Calculated properties

Formula, System, Functional, Remark, Result
gaseous SbOBr2, name: dibromooxoantimony, G0W0@ωB97X-D3(BJ)//ωB97X-D3(BJ), not checked against measurements, "binding energy of occupied level 13, counted from the highest, with levels of like energy grouped 13.8 eV; binding energy of occupied level 14, counted from the highest, with levels of like energy grouped 14.7 eV; binding energy of occupied level 15, counted from the highest, with levels of like energy grouped 18.0 eV; binding energy of occupied level 16, counted from the highest, with levels of like energy grouped 24.2 eV; binding energy of occupied level 17, counted from the highest, with levels of like energy grouped 24.7 eV; binding energy of occupied level 18, counted from the highest, with levels of like energy grouped 24.8 eV"
a 4-atom W cluster on bare monoclinic WO3(001), "lowest form found, unreacted with the surface", r²SCAN+rVV10, this method missed its lab check; may include a change of the surface itself; an atom lies within the surface; rests on an intact structure that is metastable against reacting with the surface, "Eb/n relative to isolated adatoms (positive = attractive) -0.50 eV; adatom detachment energy (one atom, final state an isolated adatom) -0.43 eV; formation energy per atom with respect to bulk metal 2.33 eV; cluster binding energy per atom with respect to atoms in vacuum (> 0 if bound) 6.02 eV"